When Ge$_2$LaMn$_3$(10$\bar{1}$0) surface in P6$_3$/mmc (film 3.5 angstroms in thickness) is calculated with DFT (r2SCAN), the net magnetic moment μ is 2.09 μB/atom.